DFT results

transition-state theory on optB88-vdW//r2SCAN+rVV10 (no better than guessing on published processes) gives the initial uptake of WCl5 with no inhibitor on clean copper (111) versus OH-terminated amorphous SiO2 (4.1 OH/nm²) (precursor supplied at 10 Pa) (remark: r2SCAN+rVV10 missed its lab check on sticking probabilities; first steps on ideal surfaces, not a film's selectivity; one patch of a glass that a learned potential made; the limits are for a further step that takes 1 s or no time; the slab has a lower form; this approach missed its lab check on selectivity; uptake on Cu(111) may be too high) a lower bound on log10(r_uptake on Cu(111) / r_uptake on SiO2) at 400 °C of -1.4, a lower bound on log10(r_uptake on Cu(111) / r_uptake on SiO2) at 550 °C of -3.6, an upper estimate of log10 of the uptake rate on Cu(111) relative to SiO2 at 400 °C of 0.7 and an upper estimate of log10 of the uptake rate on Cu(111) relative to SiO2 at 550 °C of 1.2.